Computed values

We ran DFT-PBE on the (112̄0) surface of AlNiCo [P3m1, no. 156] (3.9 Å thick) and found that its workfunction is 3.91 eV. We ran DFT-PBEsol on a neutral Si vacancy (site 4 of 5) in Ti8Si7Ge [C2/m] (32-atom cell) and found that its average displacement of first-nearest-neighbor atoms away from the defect site is -0.014 angstrom and its largest displacement magnitude among host-lattice atoms is 0.063 angstrom.